Simulation summary

compound & space group & theory & result \\
\hline
SrCaBi & P4/nmm & r²SCAN+rVV10 & average QTAIM atomic volume of Sr 23.9 Å^3; average QTAIM atomic volume of Ca 17.7 Å^3; average QTAIM atomic volume of Bi 60.7 Å^3 \\
Rb3SnCl6 & P2_1/c & r²SCAN+rVV10 & average QTAIM atomic volume of Rb 28.6 Å^3; average QTAIM atomic volume of Sn 16.5 Å^3; average QTAIM atomic volume of Cl 36.4 Å^3 \\
Sr2Pt4Ge3As & P-4m2 & DFT-r2SCAN & average QTAIM atomic volume of Sr 17.6 Å^3; average QTAIM atomic volume of Pt 23.8 Å^3; average QTAIM atomic volume of Ge 16.5 Å^3; average QTAIM atomic volume of As 18.4 Å^3 \\
Sc4RhPdCu2 & R-3m & DFT-r2SCAN & average QTAIM atomic volume of Sc 11.0 Å^3; average QTAIM atomic volume of Rh 26.5 Å^3; average QTAIM atomic volume of Pd 26.2 Å^3; average QTAIM atomic volume of Cu 20.2 Å^3 \\
HfGeAs & P4/nmm & DFT-r2SCAN & average QTAIM atomic volume of Hf 13.6 Å^3; average QTAIM atomic volume of Ge 18.9 Å^3; average QTAIM atomic volume of As 22.9 Å^3 \\
C12H10N2O3 & P-1 & r²SCAN+rVV10 & average QTAIM atomic volume of C 10.1 Å^3; average QTAIM atomic volume of H 6.1 Å^3; average QTAIM atomic volume of O 16.8 Å^3; average QTAIM atomic volume of N 9.1 Å^3 \\
TiPt6Cu5 & Cmmm & DFT-r2SCAN & average QTAIM atomic volume of Ti 8.5 Å^3; average QTAIM atomic volume of Pt 17.4 Å^3; average QTAIM atomic volume of Cu 10.3 Å^3 \\
Sc3Cu4Zn2 & C2/m & DFT-r2SCAN & average QTAIM atomic volume of Sc 11.4 Å^3; average QTAIM atomic volume of Cu 18.2 Å^3; average QTAIM atomic volume of Zn 17.9 Å^3 \\